gaseous CuH(acac), name: (acetylacetonato)hydridocopper | ωB97X-D3(BJ) | center-to-ligand Cu-H separation 1.499 Å | min. Cu-O distance (centre to ligand) 1.893 Å | longest center-to-ligand Cu–O distance 1.929 Å | minimum H-Cu-O angle 101 degrees | largest hydrogen–copper–oxygen bond angle 162 degrees | O–Cu–O interatomic angle 97 degrees
wz-Al0.67Sc0.33N with a cation-site La concentration of 8.33%, (0001) film, εxx = εyy = +3%, single SQS cell (Al28Sc16La4N48), single ferroelectric domain | r2SCAN+rVV10 (remark: this method missed its lab check) | d33,eff of a clamped film along the film normal 20.18 pm/V
amorphous In-Zn oxide (In:Zn = 1:2), O atom (of a hydroxyl; neighbours Zn at 1.90 Å (which has 4 O), Zn at 2.05 Å (4 O); H at 1.007 Å; 1.01 Å from the defect) at interstitial H (charge -1; as a hydroxyl; nearest metals Zn at 2.3 Å, Zn at 2.4 Å, Zn at 2.5 Å, In at 2.8 Å and Zn at 3.0 Å) | HSE06 ΔSCF on r2SCAN geometries (remark: a learned potential made the glass; metals trap two of the electrons, and in HSE06 such forms are almost never as stable as charge +1; without the cell's charged background, about 0.2 eV higher per unit of positive charge) | O 1s core-level binding energy shift relative to the O average in the defect-free film 0.64 eV
hydroxylated β-Ga2O3(010) slab carrying 5.8 bridging and 5.8 terminal OH groups per square nanometer, band of the bend of OH bonded to Ga (the highest in wavenumber of 4 such; 2 modes per cell), computational cell 1.4 nm² in area | r2SCAN+rVV10 (remark: not checked against measurements; noisy force constants) | infrared intensity I⊥ (per cell, field perpendicular to the surface plane) 39 km/mol